Calculated properties

VCrB2 (Amm2), at 2.5 GPa by DFT (LDA) → density of states within about 0.2 eV of the Fermi level 0.555 states/eV per atom, mean Fermi velocity 3.494 10⁵ m/s
MgNb2Ti (P4/mmm), with the lattice vectors of MgZr2Ti by DFT-HSE06 → lowest optical phonon at the zone centre (negative if imaginary) 92.66 cm⁻¹
L12 PtNi3 (Pm-3m), +2% biaxial strain in the (110) plane by DFT-r2SCAN (remark: without LO-TO splitting) → highest zone-center phonon 267 cm⁻¹
tetragonal WO3 (P4/nmm), strained +3% in shear between [001] and [110] by vdW-DF3-opt1 → energy relative to the unstrained cell 2.323 meV/atom, shear stress 1.761 GPa
CsRbH2I4 (I422) by DFT-r2SCAN → calculated band gap 4.2 eV
AgInTe2 (P3m1) by DFT-HSE06 (remark: doubtful: it includes the strain energy of another functional's geometry) → formation energy -0.3 eV per atom; vs observed: AgInTe2 (I-42d): formation enthalpy -123 kJ/mol
Nb2CN (Amm2) by DFT-PBEsol → volume 12 Å³ per atom
WPt (Pmma) by optB88-vdW → formation energy -0.2 eV per atom
ScHfB4 (Immm) by r²SCAN+SOC → density of states within about 0.2 eV of the Fermi level 0.184 states/eV per atom
TaCoAl (Imma) by DFT-PBEsol → elastic Debye temperature 447.4 K
Ag2In (Cmcm), -0.75% biaxial strain in the (001) plane by DFT-PBEsol → volume 18 Å³ per atom
IrBiP (P2_1/c) by DFT-r2SCAN → formation energy -0.4 eV per atom
Hg2ZnSeTe2 (Imm2), [100] axis strained uniaxially by -3.6% by CAM-B3LYP → volume 31 Å³ per atom
LaSn2Sb (P4/mmm) by HSE12s → volume 28 Å³ per atom
MgScMoO4 (Imma) by r²SCAN+D3(BJ) → calculated band gap 0.0 eV
Li3N (Pm-3m), [001] axis strained uniaxially by +2% by vdW-DF-cx → calculated smallest direct gap 1.426 eV